Computed values

Q: What does r2SCAN meta-GGA give for Bi1 Cu2 O2 S2 Tb1(001) [P4mm] (remark: may be polar)?
A: The surface energy is 0.8 J/m².

Task: estimate the r²SCAN+rVV10 result for the (01-12) surface plane of karelianite (divanadium trioxide).
Answer: surface energy 1.6 J/m²